First-principles data

| Compound | Symmetry | Case | Method | Remark | Result |
|---|---|---|---|---|---|
| Ag8Au2Sn2Bi3Sb | Fmm2 | - | r2SCAN | - | density of states within about 0.4 eV of the Fermi energy 0.338 states/eV per atom |
| Ni2PdGe2Si | P4mm | - | r2SCAN | - | density of states within about 0.4 eV of the Fermi energy 0.435 states/eV per atom |
| Al2Ga3AsP3Sb | C2 | - | MACE-MPA-0+D3(BJ) (machine-learned potential) | - | average volume per atom 22.2 Å^3/atom |
| Hf2TiSiO8 | Cmm2 | neutral O vacancy (site 3 of 4), 24-atom cell, from the pure elements | r2SCAN | doubtful | formation energy 6.10 eV |
| B1 NdN | - | (110) surface plane, 3.5 Å film | PBEsol | doubtful | E_vac − E_F 1.68 eV |
| NiGeO3 | R-3 | (0001) surface plane, 9.1 Å film | vdW-DF-cx | - | largest local spin magnetic moment μ_spin 1.570 Bohr magnetons |
| Ba2CuGeSi2 | Fmmm | neutral Ge vacancy, 24-atom cell | HSE06 | - | density of states within about 0.4 eV of the Fermi energy 0.305 states/eV per atom |
| U2N3 | P-3m1 | (0001) surface, 11.3 Å film | r2SCAN | - | density of states within about 0.2 eV of the Fermi energy 0.696 states/eV per atom; spin polarization ratio near the Fermi energy 100 %; largest local spin magnetic moment μ_spin 1.285 Bohr magnetons |
| BeGeSb2 | I-42d | (110) surface, 6.2 Å film | r2SCAN | - | E_vac − E_F 4.92 eV |
| NiPtCo2Fe6 | P4mm | substitutional Al on the Fe site (next to 8 Fe), 3.33% Al | PBEsol | - | density of states within about 0.4 eV of the Fermi energy 0.887 states/eV per atom; spin polarization ratio near the Fermi energy -48.69 %; net magnetic moment of the simulation cell (spin only) 98.76 Bohr magnetons; largest local spin magnetic moment μ_spin 2.883 Bohr magnetons |
| Al2AgCo2 | R3m | neutral missing Co atom (next to 6 Al and 6 Co), 35-atom cell, from the pure elements | PET-OMat-S (machine-learned potential) | - | formation energy 1.18 eV |
| In5Hf2 | P4/mbm | (100) surface plane, 5.1 Å film | PBEsol | - | density of states within about 0.2 eV of the Fermi energy 0.756 states/eV per atom |
| Ag5Pt7 | C2/m | (001) surface plane, 20.6 Å film | r2SCAN | - | E_vac − E_F 5.24 eV |
| Al3RhMg2 | R-3m | - | PBEsol | - | density of states within about 0.4 eV of the Fermi energy 0.358 states/eV per atom |
| Cu2TlKCl4 | I222 | (010) surface plane, 18.4 Å film | r2SCAN | - | E_vac − E_VBM 5.91 eV |
| GaPtRh6 | C2/m | neutral Ga-on-Pt antisite defect, 32-atom cell, from the pure elements | PET-OMAD-S (machine-learned potential) | - | formation energy -1.35 eV |